Computed values

1. periclase (magnesium oxide), Re substituting for Mg (Re_Mg), defect charge +2, spin moment 3 μ_B, concentration 1·10²⁰ cm⁻³, neglecting scattering by free electrons and holes: r2SCAN + T-matrix and Boltzmann transport (remark: this method missed its lab check on dopants that give free carriers; the defect's scattering is probably a little low; leaves out scattering by the defect's spin or reorientation) relative decrease in lattice thermal conductivity κ_L at 300 K 33 %, additional thermal resistivity at 300 K 9.3 m K/kW